Al diffusion along the Σ11 symmetric tilt grain boundary of fcc Cu with boundary plane (113) and tilt axis [11̄0]
functional: r²SCAN
remark: this method missed its lab check
Em(Al_Cu–V_Cu) along [11̄0]: 0.36 eV
Em(Al_Cu–V_Cu) along [332̄]: 0.84 eV
barrier to aluminum migration by an interstitial or interstitialcy mechanism along [11̄0]: 0.80 eV
barrier to aluminum migration by an interstitial or interstitialcy mechanism along [332̄]: 0.90 eV